Calculated properties

reaction Mo(CH2CHCH2)Cp(CO)2* → Mo(CH2CHCH2)Cp(CO)* + CO* on Mo(110) precovered with 1.7 (Cp) per nm², supercell area of 1.75 nm² by rev-vdW-DF2 → dTS(Mo-C), breaking bond 3.01 angstrom, absolute value of the transition-state imaginary frequency, frozen slab 83 cm-1, q_Bader(ads) at the TS -2.88 e, change in forward activation energy on including zero-point energy 0.00 eV